Calculated properties

At the HISS level, CsAgAu$_2$Se$_2$ [C2/m] shows a calculated smallest direct gap of 2.903 eV.